- InGaZnO4 [P2/m], N on O's site next to N on O's site, Ga and Zn ordered in rows, charge +2, spin 1, on the O site with 2 Ga and 2 Zn at a mean 1.99 Å and the O site with 3 In and 1 Zn at a mean 2.12 Å, about C1 symmetry, nucleus: O with 2 Ga at 1.85 to 2.13 Å and 2 Zn at 2.03 to 2.04 Å, 4.04 Å from the atom with the most spin: HSE06 (remark: the ground state is unsure) principal ¹⁷O hyperfine value (smallest in size) -2.34 MHz, principal ¹⁷O hyperfine value (middle in size) -2.90 MHz, principal ¹⁷O hyperfine value (largest in size) -5.33 MHz, core-polarization part of the isotropic ¹⁷O hyperfine coupling 0.75 MHz